When MoCl3 [R-3c] is calculated with LDA+U+SOC, the magnetic moment per atom is 0.0 μB per atom.

When HfScCu intermetallic [P4/nmm] (on the lattice of HfTiCu) is calculated with revTPSS, the magnetic moment per atom is 0.2 μB per atom.

We ran LDA on AlB2-type CrB2 and found that its magnetic moment per atom is 0.0 μB per atom.

When cubic Mn2RuSn [F-43m] (-1.5% biaxial strain in the (111) plane) is calculated with HSE06, the magnetic moment per atom is 2.0 μB per atom.

When Dy2CuAu intermetallic [Fm-3m] is calculated with PBEsol+D3(BJ)+U, the magnetic moment per atom is 2.5 μB per atom.

We ran HISS on ZrVSe2Te2 [P3m1] and found that its magnetic moment per atom is 0.3 μB per atom.

We ran LDA on FeCuN [P4/nmm] (at 12 GPa) and found that its magnetic moment per atom is 0.7 μB per atom.

When Mn2OSe [I-42d] (on the lattice of Zn2OSe) is calculated with LDA, the magnetic moment per atom is 2.3 μB per atom.

We ran vdW-DF2 on CoAu5 intermetallic [Cmmm] (remark: not the ground state) and found that its magnetic moment per atom is 0.3 μB per atom.

When MgMn5SSe5 [Cm] (on the lattice of Ca5MgSSe5) is calculated with r2SCAN, the magnetic moment per atom is 2.1 μB per atom.

When SnVS3Se [P3m1] (on the lattice of SnTaS3Se) is calculated with HSE06, the magnetic moment per atom is 0.2 μB per atom.

When Co5Pd [P-3m1] (at 15 GPa) is calculated with PBEsol+SOC, the magnetic moment per atom is 1.4 μB per atom.